Calculated properties

Within DFT-r2SCAN, neutral antisite platinum on the tungsten sublattice (next to 4 Pt, 4 Ru and 4 W) in W3Ru3Pt2 (space group Pmmm, no. 47) (32-site supercell) is found to have a density of states within about 0.4 eV of the Fermi level of 0.598 states/eV per atom.
Within DFT-HSE06, Sc2PSb (space group P4/mmm) is found to have a volume of 22 Å³/atom.
Bismuth on the antimony site (10-fold site) in Ni5Sb2 (space group P-1, no. 2) (substitution level 1/8) was studied in DFT-PBEsol, where its substitution energy equals 1.1 eV.
Ga2Se5 (space group C2/m, no. 12) was studied in r2SCAN+D3(BJ), where its mean distance from Se to its nearest neighbour equals 2.450 Å.
A (010)-cut slab of Tl2Se5 (approximately 12 Å thick, with S on the outermost Se sites) was studied in DFT-r2SCAN, where its electron affinity equals 4.5 eV.
Within DFT-r2SCAN, arsenic on the sulfur site (next to 4 Ge and 2 Sn) in SnGe2STe2 (space group Pm, no. 6) (substitution level 1/4) (remark: doubtful: the cells may differ in a second way, such as a distortion that only some of them made, so their differences needn't come from the stated change) is found to have a calculated widest gap near the Fermi level of 0.359 eV.
HfFe4Ge6 (100) (space group I-42m, no. 121) (9.1 Å thick layer) was studied in PET-OMat-S (machine-learned potential), where its surface energy equals 1.6 J/m2.
Within DFT-r2SCAN, Au3Ag8 (100) (space group C2/m, no. 12) (8.7 Å thick layer) is found to have a work function of 4.2 eV.
Within DFT-PBEsol, CoAg3Al3 (space group R3m, no. 160) is found to have a volume of 15 Å³/atom.
Nb6NiCu (100) (space group I4/mmm, no. 139) (9.3 Å thick layer) was studied in DFT-r2SCAN, where its surface energy equals 2.2 J/m2.
La6ZrO12 (space group R-3) was studied in DFT (LDA), where its density of states within about 0.4 eV of the Fermi level equals 1.006 states/eV per atom.
Within HISS, Ru2As3P (space group Pm, no. 6) (remark: doubtful: the k-points may have missed a band edge, or a crossing of bands) is found to have a calculated widest gap near the Fermi level of 1.201 eV and a calculated gap between filled and empty levels of 1.201 eV.
Within MACE-MPA-0 (machine-learned potential), Mg8Rh2Au (space group C2/m, no. 12) is found to have a bulk modulus of 59 GPa.
Pb substituting for Ge in Fe3Ge (space group Pm-3m) (1 in 8) was studied in DFT-PBEsol, where its density of states within about 0.4 eV of the Fermi level equals 0.944 states/eV per atom, its spin polarisation near the Fermi level equals -52.95 %, its net spin moment of the cell equals 50.13 μB and its largest spin moment on one atom equals 2.164 μB.
ZrTiGe2O8 (space group I-4) was studied in rSCAN (remark: doubtful: it includes the strain energy of another functional's geometry), where its energy of formation equals -2.6 eV/atom.
A neutral missing gallium atom in In9Ga2Sn (space group Pmmm, no. 47) (24-atom cell, chemical potentials of the pure elements) was studied in PET-MAD-S 1.6 (machine-learned potential) (remark: doubtful: it relaxed to a cell whose proportions differ from the given one's by over 8%), where its defect formation energy equals -0.1 eV.
Within DFT-PBEsol, HfZr2 (001) (space group Cmcm, no. 63) (10.1 Å thick layer) is found to have a calculated band gap of 0.0 eV. Measurements on bulk HfZr2 (phase not stated) find a band gap of 0 eV (a metal, no gap).
A neutral missing rhodium atom (site 1 of 3) in La2HfRh4Ge3 (space group P-4m2, no. 115) (30-site supercell) was studied in DFT-r2SCAN, where its mean outward shift of the defect site's first shell of neighbours equals -0.093 Å and its largest shift of a host atom equals 0.119 Å.
A neutral missing arsenic atom (site 3 of 3) in Al6As5Sb (space group R3, no. 146) (48-site supercell) was studied in DFT-HSE06, where its calculated widest gap near the Fermi level equals 1.500 eV, its calculated gap between filled and empty levels equals 0.000 eV, its net spin moment of the cell equals 1 μB and its largest spin moment on one atom equals 0.055 μB.
beta-LiSn (001) (10.7 Å thick layer) was studied in optB88-vdW (remark: doubtful), where its density of states within about 0.2 eV of the Fermi level equals 0.486 states/eV per atom.
Within DFT-HSE06, a (010) film of VMo2 (about 11 Å thick ({110} on the underlying cubic axes), with Nb for the outermost V) is found to have a calculated band gap of 0.0 eV.
Within DFT-HSE06, a neutral missing silver atom (12-fold site) in Ag4CuIn (space group P4/mmm, no. 123) (24-atom cell, chemical potentials of the pure elements) (remark: doubtful: it includes the strain energy of another functional's geometry) is found to have a defect formation energy of 0.5 eV.
Mg5VRh6 (010) (space group Cmmm, no. 65) (6.5 Å thick layer) was studied in r2SCAN+rVV10, where its work function equals 4.2 eV.
Within DFT-HSE06, a neutral V-on-Nb antisite in Nb2VW (space group P4/mmm) (32-atom cell, from the pure elements) (remark: not the ground state; doubtful: it includes the strain energy of another functional's geometry) is found to have a defect formation energy of 0.2 eV.
Within DFT-r2SCAN, Y4N2STeSe (space group Cm) is found to have an energy of formation of -2.1 eV/atom.
TaNb2Al (space group P4/mmm, no. 123) was studied in DFT-r2SCAN, where its volume equals 17 Å³/atom.
Within DFT-HSE06, rock-salt SrS is found to have an energy of formation of -2.3 eV/atom. Experiment gives it a formation enthalpy of -108.1 kcal/mol (NaCl type).
Within DFT-r2SCAN, germanium on the aluminum site (site 2 of 4) in In2Al4As5Sb (space group P3m1, no. 156) (substitution level 1/16) is found to have a substitution energy of 1.8 eV.
CsKCuBrCl6 (space group I-4m2) was studied in DFT-PBEsol, where its mean electron mass equals 0.27 m_e.
Within HSE12s, the (100) surface of Rb5Cl4I (space group C2/m) (6.8 Å film) is found to have an ionization energy of 5.8 eV.
A neutral missing tungsten atom (next to 4 Ta and 4 W) in Ta2Nb2W7Mo (space group P3m1, no. 156) (36-atom cell, chemical potentials of the pure elements) was studied in PET-OMat-S (machine-learned potential), where its defect formation energy equals 3.7 eV.
Within DFT-HSE06, MgCe (space group Pm-3m, no. 221) (remark: doubtful) is found to have a net moment of 0.1 μB/atom.